Compound & Case & Method & Remark & Arrhenius activation energy for desorption of the gaseous product at 250 °C [eV] & log10(ν$_{des}$ / s⁻¹) of the gaseous product at 250 °C & log10(k$_{des}$/s⁻¹) of the gaseous product at 250 °C \\
\hline
OH-terminated amorphous SiO$_2$ (4.1 OH nm⁻²) & reaction [C2H3O2]* + Hf(NMe2)4 → NMe2* + [C2H3O2]Hf(NMe2)3 (Hf(NMe2)4 = tetrakis(dimethylamido)hafnium) at a full inhibitor layer of acetic acid (bound by AcOH + OH* → C2H3O2* + H2O; 3.4 per nm²), 1.45 nm² cell, gas at 10 Pa & transition-state theory on r2SCAN+rVV10 & not checked against measurements; one patch of a glass that a learned potential made; the slab has a lower form; with estimated vibrations & 0.90 & 21.1 & 12.4 \\